Calculated properties

Q: What does r²SCAN give for an Ag atom occupying an Al lattice site in Al₇BN₈ in No. 8 (chemically ordered alloy, 4b site, 4 N neighbors, mean bond length 1.90 Å)?
A: The distance from the Ag atom to its nearest neighbour, N (charge +3) is 2.06 Å, the displacement of the Ag atom from the lattice site (charge +3) is 0.50 Å, the distance from the Ag atom to its nearest neighbour, N (charge +2) is 2.10 Å, the displacement of the Ag atom from the lattice site (charge +2) is 0.31 Å, the distance from the Ag atom to its nearest neighbour, N (charge -1) is 2.13 Å and the displacement of the Ag atom from the lattice site (charge -1) is 0.24 Å.